According to GFN1-xTB (tight binding), Ga2InPAs2 in P3m1 has an average volume per atom of 24.2 Å3/atom. At the PBEsol level, Ga6AlN6Sb in R3m shows an average volume per atom of 13.2 Å3/atom. At the LAK level, Be4FeSn in F-43m shows an average volume per atom of 10.1 Å3/atom. At the PBEsol+U level, LaCe2SnO in P4/mmm shows an average volume per atom of 23.1 Å3/atom. At the r2SCAN+rVV10 level, NaBiS2 in R-3m (initial space group R-3m) shows an average volume per atom of 23.4 Å3/atom. According to PBEsol, WPd6Ga in P4/mmm (+2% biaxial strain parallel to (100)) has an average volume per atom of 14.8 Å3/atom. At the r2SCAN level, A15 Mo3Al in Pm-3n (+2.25% biaxial strain parallel to (111)) shows an average volume per atom of 15.6 Å3/atom. At the MACE-MPA-0 (machine-learned potential) level, MgCd2Zn4Te7 in R3m (+1.5% biaxial strain in the (0001) plane) shows an average volume per atom of 33.1 Å3/atom.